| compound | case | functional | remark | result |
|---|---|---|---|---|
| H-terminated Si(001)-(2×1) apart from the reaction site, with one subsurface P atom directly below the reaction site | reaction Cl* + H* → HCl(g) (recombinative desorption) at neighbouring atoms of two dimers in one row (Si-Cl and Si-H), 2.36 nm² supercell | HSE06-D3(BJ)//r²SCAN+rVV10 | r2SCAN+rVV10 missed its lab check on barriers; its electronic state is in doubt | activation energy 2.00 eV; effective energy barrier including the desorption step (largest climb from any state to any later state) 2.13 eV |
| Ru(0001) with a terrace F density of 8.9 per nm² | etch step *RuF4 + *F → RuF5(g) (the Ru is an adatom, and takes F from the terrace), 1.01 nm² supercell | r²SCAN+rVV10 | not checked against measurements | activation energy referenced to the starting configuration of the path 0.68 eV; activation energy of the reverse reaction, measured from the adsorbed products 0.67 eV |
| α-cristobalite SiO2(101) surface with a single-silanol density of 4.9 nm⁻² | reaction Ta-O-H* + HfCl4 → Ta-O-HfCl3* + HCl (next cycle's ligand exchange; following O-H* + TaCl5 → O-TaCl4* + HCl and then O-TaCl4* + H2O → O-TaCl3(OH)* + HCl and then O-TaCl3(OH)* + H2O → O-TaCl2(OH)2* + HCl and then O-TaCl2(OH)2* + H2O → O-TaCl(OH)3* + HCl and then O-TaCl(OH)3* + H2O → O-Ta(OH)4* + HCl; the grafted Ta is bonded to one O and one OH of the surface), 1.63 nm² supercell | rev-vdW-DF2//r²SCAN+rVV10 | r2SCAN+rVV10 missed its lab check on barriers; a higher saddle may lie on the way | activation energy from the adsorbed state 0.97 eV; energy of the transition state above the separated reactants -0.82 eV; reverse reaction barrier relative to the adsorbed product state 0.17 eV; effective energy barrier including the desorption step (largest climb from any state to any later state) 1.03 eV |
| clean GaN(11-20) | reaction Al (adatom) + Ga (top layer) → Al (top layer) + Ga (adatom) (an adatom's exchange into the top layer), 1.14 nm² cell | HSE06-D3(BJ)//r²SCAN+rVV10 | not checked against measurements; its electronic state is in doubt | activation energy 1.36 eV; energy barrier of the reverse step 3.04 eV |
| Si(100)-(2×1) slab fully Br-capped at the dimers, one Br per dimer atom | etch step (*Si)2SiBr2 + Br(g) → (*Si)SiBr3 + *Si• (Br• breaking the Si-Si back bond; once the site has reacted with 1 Br2), 1.18 nm² supercell | HSE06-D3(BJ)//r²SCAN+rVV10 | this method missed its lab check on barriers; a barrierless path may exist; a lower path may exist; includes the strain of a crowded layer; its electronic state is in doubt; one ligand starts as a bridge to another atom; other bonds change too; semilocal DFT tends to lower or remove radicals' barriers; the saddle covers only part of the step | activation energy from the adsorbed state 0.68 eV |
| a-Si3N4 with an areal density of 4.3 per nm² for NH2 and 4.3 per nm² for NH | reaction C4H11N* → C4H8 + H2N* + H* at a full inhibitor layer of butylamine (bound by BuNH2 → C4H11N*; 1.7 per nm²), surface cell area 1.16 nm² | optB88-vdW//r²SCAN+rVV10 | r2SCAN+rVV10 missed its lab check on layers' densities and losses; its edge-sharing tetrahedra may be unusually reactive; one patch of a glass that a learned potential made; other bonds change too; the initial surface has a lower form; the slab has a lower form | activation barrier 1.20 eV; reaction energy to the adsorbed products -0.62 eV; reaction energy ΔE, products fully separated -0.02 eV |
| hydroxylated monoclinic HfO2(-111), with 2.3 terminal OH and 2.3 bridging OH per nm² | reaction O-H* + Hf(OMe)4 → O-Hf(OMe)3* + MeOH (first ligand exchange), 1.31 nm² cell | ωB97M-V//r²SCAN+rVV10 | r2SCAN+rVV10 missed its lab check on barriers; a higher saddle may lie on the way | activation energy from the adsorbed state 0.87 eV; energy of the transition state above the separated reactants -3.41 eV; reverse reaction barrier relative to the adsorbed product state 0.29 eV; effective energy barrier including the desorption step (largest climb from any state to any later state) 1.58 eV |
| Si0.5Ge0.5(100)-(2×1), with one Cl on each dimer atom | reaction Ge2H6 → GeH2(GeH3)* + H*, 1.22 nm² cell | r²SCAN+rVV10 | this method missed its lab check on barriers; a lower, reacted state exists; one random arrangement of the alloy | activation barrier from the adsorbed state 1.67 eV |
| otherwise bare GaN(10-10) | reaction Cl* + H* → HCl(g) (recombinative desorption) at two bonded surface atoms (Ga-Cl and N-H), 1.32 nm² supercell | ωB97M-V//r²SCAN+rVV10 | r2SCAN+rVV10 missed its lab check on barriers; no saddle was found | activation energy 3.22 eV |
| bare GaN(11-20) surface | reaction Si (adatom) + Ga (top layer) → Si (top layer) + Ga (adatom) (an adatom's exchange into the top layer), 1.14 nm² supercell | rev-vdW-DF2//r²SCAN+rVV10 | not checked against measurements; its electronic state is in doubt | activation energy 0.88 eV; energy barrier of the reverse step 3.00 eV |
| InGaZnO4 glass | reaction Ga-O + H2 → Ga-H + H-O of one molecule with one Ga-O bond, at the bond with the most stable TS found | r²SCAN on r²SCAN+rVV10 geometries | barely checked against measurements; a learned potential made the glass; probably about 0.2 eV too low, to judge by coupled cluster on molecules; the search is unsure in glasses with a metal; reducing the cations instead may be far more favourable; the attacked bond doesn't fully break; includes the molecule's move from another atom, where it may react more easily | activation energy relative to the molecule's lowest-energy state next to the bond 0.12 eV |
| clean (111) facet of Pt | reaction BuPO3H2 → O2P(OH)Bu* + H* (by O-H scission; BuPO3H2 = butylphosphonic acid), surface cell area 1.07 nm² | RPBE//r²SCAN+rVV10 | r2SCAN+rVV10 missed its lab check on barriers; its electronic state is in doubt | activation barrier from the adsorbed state 0.78 eV; saddle-point energy relative to the isolated reactants 1.08 eV |
| Ge(100)-(2×1) slab fully Cl-capped at the dimers, one Cl per dimer atom | etch step (*Ge)GeCl3 → *GeCl + GeCl2(g) (GeCl2 leaving; once the site has reacted with 2 Cl2), 1.28 nm² supercell | r²SCAN+rVV10 | this method missed its lab check on barriers; includes the strain of a crowded layer | activation energy 0.45 eV; activation energy of the reverse reaction, measured from the adsorbed products 0.46 eV |
| otherwise H-covered 3C-SiC(001)-2×1 | reaction C2H2(g) → C2H2* (addition to dangling bonds; one C atom bonds to each site) at the two atoms of one dimer (bare Si and bare Si), 1.52 nm² cell | RPBE//r²SCAN+rVV10 | r2SCAN+rVV10 missed its lab check on barriers; a barrierless path may exist; its electronic state is in doubt; the saddle may be that of another motion | activation energy from the adsorbed state 0.00 eV; energy of the transition state above the separated reactants -0.52 eV; energy barrier of the reverse step 2.27 eV |
| InP(001) 2×2 surface under H coverage | reaction Ga(C2H5)3(g) + H* → Ga(C2H5)2* + C2H6(g) (exchange with a surface group; the molecule's C atom bonds to the surface group's H atom, and the rest of the molecule stays on the surface) at a surface P atom, one hydrogen bonded to each dimer, in-plane cell area 1.39 nm² | rev-vdW-DF2//r²SCAN+rVV10 | not checked against measurements | activation energy from the adsorbed state 0.86 eV; energy of the transition state above the separated reactants -0.25 eV; reverse reaction barrier relative to the adsorbed product state 1.14 eV |
| NiSi(010) (bare, space group Pnma, shortest axis b) | reaction Ru(tmm)(CO)3 → Ru(tmm)(CO)2* + CO* (with further changes of bonds; Ru(tmm)(CO)3 = tricarbonyl(trimethylenemethane)ruthenium), surface cell area 1.13 nm² | optB88-vdW//r²SCAN+rVV10 | r2SCAN+rVV10 missed its lab check on barriers; a lower, reacted state exists; the adsorbed molecule has a nearly broken bond; the slab has a lower form | activation barrier from the adsorbed state 0.45 eV |